Simulation summary

## Rb2Mg(SeO3)2 [R-3m]
r2SCAN meta-GGA results
me*: 2.60 m_e